* ZnIn4Ga5 (P1), Cd substituting for Ga (site 1 of 5), 1 in 15: LDA density of states within about 0.4 eV of the Fermi level 0.393 states/eV per atom